Computed values

Within HSE06@PBE, LiNbO3-type magnesium metasilicate(11-20) (9.7 Å thin film) is found to have a calculated energy gap of 5.47 eV. Experimentally, bulk MgSiO3 (enstatite, Pbca) has a band gap of 8.8 eV (300 K, normal-incidence specular reflectance).
Cu$_3$In$_2$YO$_6$ (C2/m) was studied in DFT-PBEsol, where its E$_{form}$ equals -1.59 eV per atom.
BST 50/50 (I4mm) was studied in PET-MAD-S 1.6+D3(BJ) (machine-learned potential), where its V/N equals 12.3 A^3/atom.
The (001) surface of moganite (SiO2) (C2/c) (13.7 Å film) was studied in DFT-r2SCAN, where its surface formation energy equals 2.38 J m⁻². When SiO2 (amorphous) is measured, the mean surface energy is 0.26 J/m² (siloxane (Si-O-Si) surface).